Simulation summary

Q: What does DFT (r2SCAN) give for YRh3P (yttrium rhodium phosphide) [No. 107]?
A: The unscreened plasma energy of free electrons is 3.57 eV, the lowest plasmon is 11.36 eV, the plasmonic quality −ε1/ε2 at 633 nm is 0.01, the sunlight absorbed by an opaque piece is 39 %, the daylight through a 10 nm film is 19 % and the width of hyperbolic range is 0.00 eV.

Task: estimate the DFT (r2SCAN) result for PtSiBi [No. 12].
Answer: unscreened plasma energy of free electrons 4.87 eV, least unscreened plasma energy over polarisations 4.17 eV, lowest plasmon 17.80 eV, sunlight absorbed by an opaque piece 41 %, daylight through a 10 nm film 18 % and width of hyperbolic range 0.00 eV

Q: What does DFT (r2SCAN) give for InZr4N3 (indium zirconium nitride) [No. 194]?
A: The unscreened plasma energy of free electrons is 2.47 eV, the lowest plasmon is 14.56 eV, the plasmonic quality −ε1/ε2 at 633 nm is 0.17, the sunlight absorbed by an opaque piece is 37 %, the daylight through a 10 nm film is 20 % and the width of hyperbolic range is 0.00 eV.

Q: What does DFT (r2SCAN) give for intermetallic Sc2Zn5In [No. 63]?
A: The unscreened plasma energy of free electrons is 3.61 eV, the least unscreened plasma energy over polarisations is 2.85 eV, the lowest plasmon is 12.92 eV, the plasmonic quality −ε1/ε2 at 633 nm is 0.45, the sunlight absorbed by an opaque piece is 40 % and the daylight through a 10 nm film is 34 %.

Q: What does DFT (r2SCAN) give for intermetallic VNi [No. 51]?
A: The unscreened plasma energy of free electrons is 3.68 eV, the least unscreened plasma energy over polarisations is 3.46 eV, the lowest plasmon is 11.70 eV, the sunlight absorbed by an opaque piece is 38 %, the daylight through a 10 nm film is 13 % and the width of hyperbolic range is 0.00 eV.

Task: estimate the DFT (r2SCAN) result for intermetallic La3In4 [No. 63].
Answer: unscreened plasma energy of free electrons 1.76 eV, least unscreened plasma energy over polarisations 1.40 eV, lowest plasmon 11.42 eV, plasmonic quality −ε1/ε2 at 633 nm 0.04, sunlight absorbed by an opaque piece 45 % and daylight through a 10 nm film 27 %

Task: estimate the DFT (r2SCAN) result for Sr2Zn2Si (strontium zinc silicide) [No. 12].
Answer: unscreened plasma energy of free electrons 2.28 eV, least unscreened plasma energy over polarisations 1.75 eV, lowest plasmon 11.03 eV, plasmonic quality −ε1/ε2 at 633 nm 0.02, sunlight absorbed by an opaque piece 51 % and daylight through a 10 nm film 35 %

Task: estimate the DFT (r2SCAN) result for intermetallic Sr2Mg5Zn4 [No. 12].
Answer: unscreened plasma energy of free electrons 4.33 eV, least unscreened plasma energy over polarisations 3.95 eV, lowest plasmon 10.24 eV, plasmonic quality −ε1/ε2 at 633 nm 0.95, sunlight absorbed by an opaque piece 28 % and daylight through a 10 nm film 31 %

Q: What does r2SCAN+rVV10 give for Ni2TaTeSe2 [No. 11]?
A: The unscreened plasma energy of free electrons is 1.84 eV, the least unscreened plasma energy over polarisations is 1.03 eV, the lowest plasmon is 19.17 eV, the sunlight absorbed by an opaque piece is 61 %, the daylight through a 10 nm film is 35 % and the width of hyperbolic range is 0.00 eV.

Task: estimate the DFT (r2SCAN) result for ordered W0.5Mo0.5 [No. 65].
Answer: unscreened plasma energy of free electrons 7.94 eV, least unscreened plasma energy over polarisations 7.88 eV, lowest plasmon 10.78 eV, sunlight absorbed by an opaque piece 36 %, daylight through a 10 nm film 15 % and width of hyperbolic range 0.00 eV

Task: estimate the r2SCAN+rVV10 result for ordered La3AsTe1.5S0.5 [No. 12].
Answer: unscreened plasma energy of free electrons 2.58 eV, least unscreened plasma energy over polarisations 2.13 eV, lowest plasmon 1.59 eV, width of clear window above plasmon 0.00 eV, sunlight absorbed by an opaque piece 60 % and daylight through a 10 nm film 67 %

Q: What does DFT (r2SCAN) give for intermetallic Sc5Ru4Sn [No. 123]?
A: The unscreened plasma energy of free electrons is 5.12 eV, the least unscreened plasma energy over polarisations is 2.83 eV, the lowest plasmon is 11.71 eV, the sunlight absorbed by an opaque piece is 43 %, the daylight through a 10 nm film is 28 % and the width of hyperbolic range is 0.00 eV.

Task: estimate the DFT (r2SCAN) result for intermetallic Sr2Ag3Al4Sn [No. 115].
Answer: unscreened plasma energy of free electrons 4.88 eV, least unscreened plasma energy over polarisations 3.82 eV, lowest plasmon 12.03 eV, plasmonic quality −ε1/ε2 at 633 nm 0.12, sunlight absorbed by an opaque piece 37 % and daylight through a 10 nm film 25 %

Task: estimate the DFT (r2SCAN) result for intermetallic NbNi5Cu2 [No. 139].
Answer: unscreened plasma energy of free electrons 3.12 eV, least unscreened plasma energy over polarisations 2.86 eV, lowest plasmon 11.95 eV, plasmonic quality −ε1/ε2 at 633 nm 0.25, sunlight absorbed by an opaque piece 35 % and daylight through a 10 nm film 15 %

Q: What does DFT (r2SCAN) give for intermetallic Pt9Cu2Ag [No. 123]?
A: The unscreened plasma energy of free electrons is 5.99 eV, the least unscreened plasma energy over polarisations is 5.87 eV, the plasmonic quality −ε1/ε2 at 633 nm is 0.85, the sunlight absorbed by an opaque piece is 22 %, the daylight through a 10 nm film is 19 % and the width of hyperbolic range is 0.00 eV.

Q: What does DFT (r2SCAN) give for Ti4CSb2P [P-3m1]?
A: The unscreened plasma energy of free electrons is 2.99 eV, the least unscreened plasma energy over polarisations is 2.66 eV, the lowest plasmon is 18.57 eV, the plasmonic quality −ε1/ε2 at 633 nm is 0.17, the sunlight absorbed by an opaque piece is 45 % and the daylight through a 10 nm film is 31 %.

Q: What does DFT (r2SCAN) give for Ag2AuSb (silver gold antimonide) [No. 139]?
A: The unscreened plasma energy of free electrons is 7.16 eV, the least unscreened plasma energy over polarisations is 6.64 eV, the lowest plasmon is 10.58 eV, the plasmonic quality −ε1/ε2 at 633 nm is 1.1, the sunlight absorbed by an opaque piece is 25 % and the daylight through a 10 nm film is 29 %.

Q: What does DFT (r2SCAN) give for intermetallic NbRh2 [No. 65]?
A: The unscreened plasma energy of free electrons is 4.15 eV, the least unscreened plasma energy over polarisations is 3.52 eV, the lowest plasmon is 9.83 eV, the sunlight absorbed by an opaque piece is 36 %, the daylight through a 10 nm film is 10 % and the width of hyperbolic range is 0.00 eV.

Task: estimate the DFT (r2SCAN) result for Ca6Au5Ge (calcium gold germanide) [No. 65].
Answer: unscreened plasma energy of free electrons 4.35 eV, least unscreened plasma energy over polarisations 4.23 eV, lowest plasmon 10.89 eV, plasmonic quality −ε1/ε2 at 633 nm 1.5, sunlight absorbed by an opaque piece 31 % and daylight through a 10 nm film 53 %

Task: estimate the DFT (r2SCAN) result for EuPt4B (europium platinum boride) [No. 191].
Answer: unscreened plasma energy of free electrons 3.59 eV, least unscreened plasma energy over polarisations 3.05 eV, plasmonic quality −ε1/ε2 at 633 nm 0.07, sunlight absorbed by an opaque piece 40 %, daylight through a 10 nm film 24 % and mean interband ε2 from 800 to 2500 nm 40

Q: What does DFT (r2SCAN) give for Ti4Ir7Si6 (titanium iridium silicide) [No. 229]?
A: The unscreened plasma energy of free electrons is 2.06 eV, the lowest plasmon is 22.95 eV, the sunlight absorbed by an opaque piece is 49 %, the daylight through a 10 nm film is 17 % and the mean interband ε2 from 800 to 2500 nm is 13.

Q: What does DFT (r2SCAN) give for intermetallic La2Ni3PdGa4 [No. 115]?
A: The unscreened plasma energy of free electrons is 4.09 eV, the least unscreened plasma energy over polarisations is 2.77 eV, the lowest plasmon is 13.10 eV, the plasmonic quality −ε1/ε2 at 633 nm is 0.39, the sunlight absorbed by an opaque piece is 37 % and the daylight through a 10 nm film is 31 %.

Task: estimate the DFT (r2SCAN) result for intermetallic ZrRh4Zn2In [No. 123].
Answer: unscreened plasma energy of free electrons 3.69 eV, least unscreened plasma energy over polarisations 3.62 eV, lowest plasmon 13.39 eV, sunlight absorbed by an opaque piece 47 %, daylight through a 10 nm film 20 % and width of hyperbolic range 0.00 eV

Task: estimate the DFT (r2SCAN) result for intermetallic Au2Sn [No. 139].
Answer: unscreened plasma energy of free electrons 7.55 eV, least unscreened plasma energy over polarisations 6.47 eV, lowest plasmon 10.06 eV, plasmonic quality −ε1/ε2 at 633 nm 0.63, sunlight absorbed by an opaque piece 26 % and daylight through a 10 nm film 19 %